Calculated properties

## an O vacancy near the interface of amorphous Al2O3 on β-Ga2O3(-201), 1.9 Å into the amorphous Al2O3 from interface 2, at a site bonded to 3 Al
DFT-HSE06 results
remark: one site in one model; one charge is only metastable; a lower structure may be missing; this method missed its lab check
(+2/+1) charge transition level above the VBM of β-Ga2O3: 5.25 eV
transition level below conduction band of β-Ga2O3 (+2/+1): -1.06 eV
defect level (+2/+1) above EV of a-Al2O3: 4.54 eV
CTL (+2/+1) depth below the a-Al2O3 CBM: 0.90 eV
(+2/0) charge transition level above the VBM of β-Ga2O3: 4.61 eV
transition level below conduction band of β-Ga2O3 (+2/0): -0.42 eV